crystal & symmetry & case & functional & remark & result \\
\hline
ZnInGaO4 & R3m & B on In's site, ordered model, neutral, B relaxed off the site, like an interstitial beside a vacancy, averaged over directions & r2SCAN + T-matrix and Boltzmann transport & this method missed its lab check; the real, disordered material conducts heat much less well & lattice thermal conductivity at 300 K (1e17 defects/cm³) 24.7 W/(m K); lattice thermal conductivity at 300 K (1e18 defects/cm³) 24.6 W/(m K); lattice thermal conductivity at 300 K (1e19 defects/cm³) 23.4 W/(m K); lattice thermal conductivity at 300 K (1e20 defects/cm³) 17.3 W/(m K); lattice thermal conductivity at 300 K (1e21 defects/cm³) 8.11 W/(m K) \\
corundum (Al$_2$O$_3$) & - & Li$_\text{Al}$ center, charge -2, no free-carrier scattering, 1e20 defects/cm³ & r2SCAN + T-matrix and Boltzmann transport & this method missed its lab check on dopants that give free carriers; the defect's scattering is probably a little low & lattice thermal conductivity at 300 K (perpendicular to c) 34.7 W/(m K); lattice thermal conductivity at 300 K (along c) 36.4 W/(m K) \\
β-Ga2O3 & C2/m & B on Ga's site, tetrahedral Ga site, neutral, B relaxed off the site, averaged over directions & r2SCAN + T-matrix and Boltzmann transport & this method missed its lab check & lattice thermal conductivity at 300 K (1e17 defects/cm³) 18.7 W/(m K); lattice thermal conductivity at 300 K (1e18 defects/cm³) 18.7 W/(m K); lattice thermal conductivity at 300 K (1e19 defects/cm³) 18.4 W/(m K); lattice thermal conductivity at 300 K (1e20 defects/cm³) 16.1 W/(m K); lattice thermal conductivity at 300 K (1e21 defects/cm³) 9.55 W/(m K) \\
4H-SiC & P63mc & As on Si's site, 4H polytype, quasi-cubic (k) Si site, charge +1, no free-carrier scattering, averaged over directions & r2SCAN + T-matrix and Boltzmann transport & this method missed its lab check on dopants that give free carriers; the defect's scattering is probably a little low & lattice thermal conductivity at 300 K (1e17 defects/cm³) 428 W/(m K); lattice thermal conductivity at 300 K (1e18 defects/cm³) 421 W/(m K); lattice thermal conductivity at 300 K (1e19 defects/cm³) 369 W/(m K); lattice thermal conductivity at 300 K (1e20 defects/cm³) 228 W/(m K); lattice thermal conductivity at 300 K (1e21 defects/cm³) 99.4 W/(m K) \\